Within r2SCAN molecular dynamics, one impact of a neutral 50 eV Ar atom on clean Ge(100) (p(2×2), buckled dimers) (normal incidence aimed 0.78 Å from one Ge and 1.28 Å from another, these lying 3.0 Å and 4.4 Å below the top respectively, slab at 0 K) (remark: not checked against measurements; not converged with the k-mesh; one trajectory, not a mean) is found to have a number of the slab's bonds left broken (between the atoms that remain, after relaxing) of 18 and a number of new bonds in the slab (between the atoms that remain, after relaxing) of 24.

Within r2SCAN molecular dynamics, one impact of a neutral 25 eV Ar atom on α-cristobalite SiO2(101) with 4.9 OCH3 per nm² (incident along the normal, aimed at a point 0.1 Å from the highest Si atom, on a line that passes 1.24 Å from H 1.9 Å above the top and 1.33 Å from C 0.8 Å above the top, slab at 0 K) (remark: not checked against measurements; one trajectory, not a mean) is found to have a number of the slab's bonds left broken (between the atoms that remain, after relaxing) of 0.00 and a number of new bonds in the slab (between the atoms that remain, after relaxing) of 0.00.

Within r2SCAN molecular dynamics, one impact of a neutral 35 eV Ar atom on restructured form of amorphous Al$_2$O$_3$ with F (polar angle 0°, aim offset 0.1 Å from the middle of the largest open gap between the top atoms, incoming line 0.39 Å from Al (1.4 Å below top) and 1.55 Å from O (0.9 Å below top), 0 K substrate) (remark: not checked against measurements; one trajectory, not a mean; a learned potential made the glass) is found to have a number of the slab's bonds left broken (between the atoms that remain, after relaxing) of 7 and a number of new bonds in the slab (between the atoms that remain, after relaxing) of 7.